ZnCu₃Sn₃SiP₈ (No. 5) was studied in WC (remark: doubtful: it includes the strain energy of another functional's geometry), where its energy of mixing from Zn4Sn3SiP8 and Cu4Sn3SiP8 in the C2 structure equals 10.92 meV/atom.